DFT results

IrSn2, (311) film, about 8 Å thick by r2SCAN meta-GGA -> calculated band gap 0.00 eV
H2 Pd1 Zr2 (I4/mmm), (100) surface plane, 6.3 Å thick film by HSE12s+SOC -> calculated band gap 0.00 eV
H1 S2 Ta1 (R3m), isolated sheet, 1 ML by SCAN -> calculated band gap 2.84 eV
Cd1 Hg2 Se1 Te2 (Cmc2₁), (010) surface plane, 7.8 Å thick film by HSE12s -> calculated band gap 1.59 eV
Ca1 Ge1 Pd1 (P2₁/c), (010) surface plane, 5.7 Å thick film by HSE06 hybrid DFT -> calculated band gap 0.00 eV
tricopper germanide (Cu₃Ge) (Pm-3m), (111) surface plane, 14.8 Å thick film by HSE06 hybrid DFT -> calculated band gap 0.00 eV
Cu2 Gd1 Ge2 (I4/mmm), (100) surface plane, 8.1 Å thick film by HSE06 hybrid DFT -> calculated band gap 0.00 eV
Ag1 Au4 Ga1 (P2/m) by HSE06 hybrid DFT -> calculated band gap 0.00 eV